DFT results

Within DFT-PBEsol, tetragonal V$_5$Se$_4$ (space group I4/m) (under uniaxial strain of +3% in the [100] direction) is found to have a calculated bandgap energy of 0.00 eV.

trigonal PbSn$_2$Te$_3$ (space group P$\bar{3}$m1) was studied in GW (G₀W₀@HSE06), where its calculated bandgap energy equals 0.60 eV.

Within r2SCAN+D3(BJ), InSb3S2Te4 (space group Pm) (+2% biaxial strain in the (001) plane, other dimensions held) is found to have a calculated direct gap E$_g$,dir of 0.842 eV.

orthorhombic BaSr$_2$Cu$_4$ (space group Immm) was studied in HISS, where its cell volume per atom equals 28.3 Å^3/atom.

monoclinic Li$_4$Sr$_4$As$_3$P (space group Pm) (at a pressure of 2 GPa) was studied in PBEsol+D3(BJ), where its electron band mass equals 0.51 m_e.

Within LAK, TiV2Mn (space group Fm-3m) (on the lattice of TiV2Mo) (remark: doubtful) is found to have a magnetization M of 0.75 Bohr magnetons per atom.

Within DFT (r2SCAN), monoclinic HgScAlSe$_2$Te$_2$ (space group C2) is found to have a m$_h$* (harmonic average over directions) of 1.110 m_e.

rhombohedral CoRh$_3$P$_4$S$_4$ (space group R3) was studied in PET-OMat-S (machine-learned potential), where its lowest ω$_{opt}$(Γ) (< 0 if imaginary) equals 163.9 cm⁻¹.

orthorhombic LaY$_2$RhPd$_2$Al$_3$ (space group Amm2) was studied in DFT (r2SCAN), where its DOS within ~0.2 eV of E$_F$ equals 0.647 states/eV per atom.

Within SevenNet-0 (machine-learned potential), tetragonal Co$_4$Cu$_5$ (space group I4/mmm) is found to have a bulk modulus of 178 GPa.

Within PET-OMAD-S (machine-learned potential), tetragonal PtPdAuGa (space group P4mm) is found to have a cell volume per atom of 15.0 Å^3/atom.

orthorhombic Sr$_3$Zn$_2$Sn$_2$ (space group Immm) (under biaxial strain of -3% in the (001) plane) was studied in DFT-PBEsol, where its DOS within ~0.2 eV of E$_F$ equals 0.650 states/eV per atom, its E(ε) − E(0) equals 13.11 meV atom⁻¹ and its average in-plane stress (tensile positive) equals -2.155 GPa.

Within r2SCAN+D3(BJ), cubic Xe (space group Im$\bar{3}$m) is found to have a median energy of optical transitions of 10.70 eV.

Within PBEsol+SOC, orthorhombic Ta$_5$VRhSb (space group Pmm2) is found to have a magnetization M of 0.07 Bohr magnetons per atom.

Within hybrid DFT (HSE06), double perovskite Sr$_2$AlNbO$_6$ (under biaxial strain of +2.25% in the (111) plane) (remark: doubtful: the result may have an error that comes from the set-up or the analysis) is found to have an electron band mass of 0.90 m_e.

tetragonal Mg$_3$Co$_4$Ga (space group P4/mmm) was studied in DFT (LDA), where its magnetization M equals 0.17 Bohr magnetons per atom.

monoclinic HfSi$_6$CGe$_6$ (space group Cm) was studied in DFT-PBEsol, where its DOS within ~0.4 eV of E$_F$ equals 0.280 states/eV per atom.

orthorhombic Y$_2$Fe$_3$RuGe$_4$ (space group C222) was studied in DFT-PBEsol, where its cell volume per atom equals 16.0 Å^3/atom.

orthorhombic BiSbO$_2$Se (space group Cmmm) (under biaxial strain of -1.5% in the (001) plane) was studied in DFT-PBEsol, where its E(ε) − E(0) equals 4.859 meV atom⁻¹ and its average in-plane stress (tensile positive) equals -2.970 GPa.

rhombohedral VCo$_2$Si$_3$ (space group R3m) (under uniaxial strain of +0.5% in the [0001] direction) was studied in vdW-DF2, where its calculated bandgap energy equals 0.00 eV.

monoclinic C$_7$H$_{11}$NO$_4$ (space group P2$_1$) (at a pressure of 2 GPa) was studied in HSE06+D3(BJ), where its calculated direct gap E$_g$,dir equals 6.292 eV and its m$_h$* (harmonic average over directions) equals 3.361 m_e.

tetragonal LaSbS (space group P4/nmm) was studied in DFT-PBEsol (remark: doubtful), where its 589 nm refractive index equals 2.406 and its extinction coefficient k at 589 nm equals 1.737.

orthorhombic WMo$_3$VC$_5$ (space group Amm2) was studied in PET-OMat-S (machine-learned potential), where its lowest ω$_{opt}$(Γ) (< 0 if imaginary) equals 109.8 cm⁻¹.

MgMn3SeSTe2 (space group Cm) (in the unit cell of MgCd3SeSTe2) was studied in DFT-PBEsol, where its magnetization M equals 1.88 Bohr magnetons per atom.

Within optB88-vdW, CSe2 (space group P42/mnm) (at 4.5 GPa) is found to have a cell volume per atom of 22.6 Å^3/atom.

cubic V$_6$CrGe (space group Pm$\bar{3}$) was studied in DFT (r2SCAN), where its a-axis lattice constant equals 4.707 Å, its D$_{calc}$ equals 6.851 g cm⁻³, its avg. NN distance r$_{NN}$ equals 2.367 Å, its minimum first-shell coordination distance d$_{min}$ of V equals 2.279 Å and its longest V bond length in the first coordination shell equals 2.883 Å.

Within DFT (r2SCAN), tetragonal Sr$_2$Cu$_2$BiSb (space group P$\bar{4}$m2) is found to have a cell volume per atom of 26.6 Å^3/atom.

orthorhombic SnSe (space group Imm2) was studied in hybrid DFT (HSE06) (remark: doubtful: it includes the strain energy of another functional's geometry), where its ΔE$_f$ equals -0.40 eV per atom. In the lab, SnSe (Pnma) shows a formation enthalpy of -94.1 kJ/mol (298 K).

Within DFT (r2SCAN), MgYAg2 (space group P4/mmm) is found to have a DOS within ~0.2 eV of E$_F$ of 0.538 states/eV per atom, a mean Fermi velocity ⟨v$_F$⟩ of 6.253 10⁵ m/s, a Hill-averaged shear modulus G$_H$ of 25.31 GPa, a Young's modulus (Voigt–Reuss–Hill average) of 67.44 GPa, an elastic modulus C$_{11}$ of 81.40 GPa and an elastic modulus C$_{12}$ of 54.18 GPa.

Within DFT (LDA), CoPd2IrGe8 (space group C2) is found to have a cell volume per atom of 15.8 Å^3/atom.

Ca4SiGeO8 (space group Cmmm) was studied in hybrid DFT (HSE06), where its a-axis lattice constant equals 5.159 Å, its cell length b equals 11.69 Å, its cell length c equals 5.159 Å, its D$_{calc}$ equals 4.152 g cm⁻³ and its avg. NN distance r$_{NN}$ equals 1.950 Å.

Within DFT-PBEsol, monoclinic Ta$_6$CoC$_3$S$_6$ (space group C2/m) is found to have a DOS within ~0.4 eV of E$_F$ of 0.341 states/eV per atom, a spin polarization near the Fermi level of 2.69 % and a largest local magnetic moment (spin contribution) of 0.971 μB.